Computed values

According to LAK on r2SCAN geometries, an O vacancy holding one H (charge 0; with one electron trapped on metals) in amorphous InGaZnO4 quenched at 270 K/ps (remark: not checked against measurements; a learned potential made the glass; such forms are almost never the stable ones; some sites may ionize in a larger cell; some sites aren't minima in HSE06) has a standard deviation of the full EPR spectrum due to In, Ga and H hyperfine coupling, averaged over 11 sites of 446.5 mT, a minimum standard deviation of the full EPR spectrum due to In, Ga and H hyperfine coupling among 11 sites of 103.3 mT, an rms width of the whole ESR spectrum from In, Ga and H hyperfine splittings (largest of 11 sites) of 757.4 mT and a 1σ scatter over 11 sites in the square root of the second central moment of the full ESR spectrum from In, Ga and H hyperfine splittings of 221.1 mT.